Simulation summary

With r2SCAN, we obtain for rhombohedral NaAsTe2 (R-3m, No. 166) a formation enthalpy of -0.41 eV per atom. Calculations on cubic InCsBr3 (Fm-3m, No. 225) with HSEsol yield a formation enthalpy of -1.34 eV per atom. With r2SCAN, we obtain for orthorhombic Au3IBr (Cmcm, No. 63) a formation enthalpy of -0.06 eV per atom. Calculations on orthorhombic WNbKO6 (Pmn2_1, No. 31) with r2SCAN yield a formation enthalpy of -2.56 eV per atom. Calculations on monoclinic Se3Br2 (C2/m, No. 12) with r2SCAN+D4 yield a formation enthalpy of 0.03 eV per atom. Calculations on CeNi4Hg (F-43m) with r2SCAN yield a formation enthalpy of -0.30 eV per atom. Calculations on hexagonal FeBaO2F (P6_3/mmc, No. 194) with r2SCAN+rVV10 yield a formation enthalpy of -2.77 eV per atom. Calculations on cubic Fe4NbTi (F-43m, No. 216) with r2SCAN yield a formation enthalpy of -0.11 eV per atom. With r2SCAN+rVV10, we obtain for LiMg2InS4 (I-4) a formation enthalpy of -1.38 eV per atom. Calculations on trigonal SrSiH8 (P-31c, No. 163) with PBE yield a formation enthalpy of -0.13 eV per atom. Calculations on cubic Ru7U4As6 (Im-3m, No. 229) with PBE yield a formation enthalpy of -0.55 eV per atom. With r2SCANh, we obtain for tetragonal lutetium tantalate (P4/nbm, No. 125) a formation enthalpy of -3.31 eV per atom.